Computed values

- LaAuGa2 in R-3m, +1.5% biaxial strain in the (0001) plane: DFT-HSE06 volume 23 Å³ per atom
- La2PtSi3 in Imm2: DFT-PBEsol (remark: without LO-TO splitting) maximum zone-center phonon frequency (no LO-TO splitting) 403 cm-1
- Au₄PdCa in F4̄3m, no. 216: DFT-HSE06 (remark: without LO-TO splitting) maximum zone-center phonon frequency (no LO-TO splitting) 222 cm-1
- Hf2RuN in Immm: DFT-r2SCAN bulk modulus 174 GPa
- InPtHfLi in F4̄3m, no. 216: PET-OMAD-S (machine-learned potential) (remark: without LO-TO splitting) maximum zone-center phonon frequency (no LO-TO splitting) 372 cm-1
- ThAg₂Cs₂S₄ in C2/m, no. 12: mTASK (remark: doubtful) harmonic average of the effective mass of holes over crystal directions 1.219 m_e
- MoVS₄ in Amm2, no. 38: r2SCAN+D3(BJ) calculated VBM–CBM gap 0.0 eV
- MnPd5 in P-62m, +4.5% shear strain between [1-100] and [11-20]: HISS (remark: not the ground state) mean density of states in a window of roughly ±0.2 eV centred on E_F 0.406 states/eV per atom, DOS spin polarization near E_F -53.38 %, highest spin magnetic moment among all atomic sites 4.559 μ_B, elastic strain energy 4.496 meV/atom, τ_shear 2.167 GPa
- InTlBa₂Sb₂ in Cm, no. 8: DFT-r2SCAN bulk modulus 30 GPa
- RuNi2Al3 in P-3m1: DFT-PBEsol (remark: without LO-TO splitting) maximum zone-center phonon frequency (no LO-TO splitting) 369 cm-1
- Pd8SnGe in C2/m: DFT-HSE06 volume 17 Å³ per atom
- GaCu₂BTe₄ in I4̄, no. 82, -0.5% uniaxial strain along [100]: DFT-PBEsol (remark: without LO-TO splitting) maximum zone-center phonon frequency (no LO-TO splitting) 493 cm-1